Simulation summary

formula, space group, system, theory, remark, result
Li2InGaTe4, I-4, "neutral Ga-on-Li antisite (site 2 of 2), 40-atom cell", GW (G0W0 from r2SCAN), -, calculated gap between the highest occupied and lowest unoccupied levels 1.498 eV
orthorhombic ordered InP0.4As0.2Sb0.4, No. 22, "Zn_In defect (next to 4 Sb), 1/15 substitution", DFT (PBEsol), -, calculated gap between the highest occupied and lowest unoccupied levels 0.000 eV
BaNiO3, P63mc, "Ir substituting for Ni, 1 in 6", hybrid DFT (HSE06), -, calculated gap between the highest occupied and lowest unoccupied levels 1.839 eV; net magnetic moment of the simulation cell (spin only) 1 Bohr magnetons; highest spin magnetic moment among all atomic sites 0.610 Bohr magnetons
trigonal HgCd2SeTe2, No. 156, "neutral V_Te defect (site 3 of 4), simulation box of 36 atoms", DFT (PBEsol), -, calculated gap between the highest occupied and lowest unoccupied levels 0.185 eV
tetragonal InPd6La, No. 123, "neutral V_Pd defect (next to 4 La and 8 Pd), simulation box of 32 atoms", SCAN+rVV10, -, calculated gap between the highest occupied and lowest unoccupied levels 0.000 eV
MnIn2S2Se2, C2, "neutral Mn-on-In antisite (site 1 of 2), 35-atom cell", LC-ωPBE, -, calculated gap between the highest occupied and lowest unoccupied levels 3.748 eV; net magnetic moment of the simulation cell (spin only) 29 Bohr magnetons; highest spin magnetic moment among all atomic sites 4.468 Bohr magnetons
SrCuBi, P63/mmc, "Co substituting for Cu, 1 in 8", hybrid DFT (HSE06), -, calculated gap between the highest occupied and lowest unoccupied levels 0.106 eV; net magnetic moment of the simulation cell (spin only) 1.999 Bohr magnetons; highest spin magnetic moment among all atomic sites 1.995 Bohr magnetons
MgZn3Si2O8, Imm2, "neutral Si-on-Zn antisite (4-fold site), 28-atom cell", GW (G0W0 from r2SCAN), -, calculated gap between the highest occupied and lowest unoccupied levels 2.403 eV
CdHgSSe, Cm, "Bi substituting for S (site 1 of 4), 1 in 8", hybrid DFT (HSE06), -, calculated gap between the highest occupied and lowest unoccupied levels 0.000 eV; net magnetic moment of the simulation cell (spin only) 1 Bohr magnetons; highest spin magnetic moment among all atomic sites 0.285 Bohr magnetons
monoclinic Cu2GeSSe2, No. 8, "P_S defect, 1/6 substitution", DFT (PBEsol), -, calculated gap between the highest occupied and lowest unoccupied levels 0.000 eV
Ba3Au2Zn2As4, P-3m1, "neutral Ba vacancy (next to 6 As and 6 Au), 33-atom cell", DFT (r2SCAN), -, calculated gap between the highest occupied and lowest unoccupied levels 0.000 eV
trigonal Sn3Sr9O2, No. 164, "Ge_Sn defect (site 2 of 2), 1/6 substitution", DFT (PBEsol), -, calculated gap between the highest occupied and lowest unoccupied levels 0.000 eV
triclinic In3ZnAsTe4, No. 1, "Al_Zn defect, 1/4 substitution", hybrid DFT (HSE06), -, calculated gap between the highest occupied and lowest unoccupied levels 0.000 eV
rhombohedral Mo3S4, No. 148, "vanadium on the Mo site, 1/12 substitution", r2SCAN+rVV10, "doubtful: the moment doesn't fit the electron count, so bands are partly filled on this k-mesh", calculated gap between the highest occupied and lowest unoccupied levels 0.000 eV
triclinic GaIn4BAs6, No. 1, "neutral V_In defect (site 2 of 4), simulation box of 36 atoms", DFT (PBEsol), -, calculated gap between the highest occupied and lowest unoccupied levels 0.000 eV
tetragonal BiLa2SbTe2, No. 115, -, r2SCAN+D3(BJ)-ATM, -, calculated gap between the highest occupied and lowest unoccupied levels 0.000 eV
trigonal ordered Hf0.6Zr0.4S1.2Se0.8, No. 156, "neutral V_S defect (site 2 of 6), simulation box of 45 atoms", rVV10, -, calculated gap between the highest occupied and lowest unoccupied levels 0.000 eV
B3Si, Imma, "Fe substituting for B (site 2 of 4), 1 in 48", DFT (PBEsol), doubtful: the cell isn't fully relaxed, calculated gap between the highest occupied and lowest unoccupied levels 0.131 eV
Sn8GeSi7, P-4, -, optB88-vdW, -, calculated gap between the highest occupied and lowest unoccupied levels 0.118 eV
tetragonal In3AgSb2Te2, No. 115, "neutral In_Te defect, simulation box of 32 atoms", DFT (LDA), -, calculated gap between the highest occupied and lowest unoccupied levels 0.000 eV
Al3NPAs, P1, "Sb substituting for P (site 2 of 2), 1 in 8", TM, -, calculated gap between the highest occupied and lowest unoccupied levels 0.000 eV
reidite (ZrSiO4), -, "Re_Zr defect, 1/8 substitution", hybrid DFT (HSE06), -, calculated gap between the highest occupied and lowest unoccupied levels 2.868 eV; net magnetic moment of the simulation cell (spin only) 1 Bohr magnetons; highest spin magnetic moment among all atomic sites 0.655 Bohr magnetons
rhombohedral BiLi6KO6, No. 166, -, DD-RSH-CAM, -, calculated gap between the highest occupied and lowest unoccupied levels 4.583 eV
monoclinic ordered Sn0.1Si0.9, No. 8, -, DFT (PBEsol), -, calculated gap between the highest occupied and lowest unoccupied levels 0.100 eV
Sn3GeSi6, Cm, "neutral Si vacancy (site 6 of 6), 30-atom cell", DFT (PBEsol), -, calculated gap between the highest occupied and lowest unoccupied levels 0.000 eV
orthorhombic VMgO3, No. 63, "Al_Mg defect, 1/6 substitution", HISS, -, calculated gap between the highest occupied and lowest unoccupied levels 2.916 eV; net magnetic moment of the simulation cell (spin only) 7 Bohr magnetons; highest spin magnetic moment among all atomic sites 1.538 Bohr magnetons
monoclinic Ti3SiO8, No. 6, "Bi_Ti defect (site 3 of 3), 1/6 substitution", r2SCAN50, -, calculated gap between the highest occupied and lowest unoccupied levels 4.015 eV; net magnetic moment of the simulation cell (spin only) 1 Bohr magnetons; highest spin magnetic moment among all atomic sites 0.200 Bohr magnetons
tetragonal CrK2FrO4, No. 121, -, LC-ωPBE, -, calculated gap between the highest occupied and lowest unoccupied levels 7.897 eV; highest spin magnetic moment among all atomic sites 0.814 Bohr magnetons
monoclinic Al2Ga3InP6, No. 5, "neutral P_i defect, simulation box of 36 atoms", hybrid DFT (HSE06), -, calculated gap between the highest occupied and lowest unoccupied levels 0.673 eV; net magnetic moment of the simulation cell (spin only) 1 Bohr magnetons; highest spin magnetic moment among all atomic sites 0.192 Bohr magnetons
wolframite-type MoZnO4, -, "Ta_Mo defect, 1/4 substitution", DD-r2SCANH, -, calculated gap between the highest occupied and lowest unoccupied levels 0.000 eV; net magnetic moment of the simulation cell (spin only) 1 Bohr magnetons; highest spin magnetic moment among all atomic sites 0.198 Bohr magnetons
TiMnPtAl, F-43m, "Ag substituting for Pt, 1 in 8", DFT (LDA), -, calculated gap between the highest occupied and lowest unoccupied levels 0.000 eV
stannite-type SnZnCu2Se4, -, -, TM, -, calculated gap between the highest occupied and lowest unoccupied levels 0.000 eV